DFT results

At the LDA level, elemental silicon shows an optical dielectric constant of 13.3. Measurements on it find an electronic permittivity of 11.9 (300 K).